{"formula": "scheelite-type BaMoO4", "sg": "I41/a", "case": "Ga substituting for Mo, 12.5% Ga", "xc": "HSE06", "cell length a [Å]": 5.632, "unit-cell edge length c [Å]": 12.84, "average distance from the dopant site to its 4 nearest neighbors [Å]": 1.838, "volume change per atom [%]": 0.645}
{"formula": "Nb₃Se₄", "sg": "P6₃/m", "case": "arsenic substitutional on niobium, 1 in every 12 substituted", "xc": "r²SCAN", "cell length a [Å]": 10.18, "unit-cell edge length c [Å]": 3.478, "average distance from the dopant site to its 8 nearest neighbors [Å]": 2.846, "volume change per atom [%]": 1.002}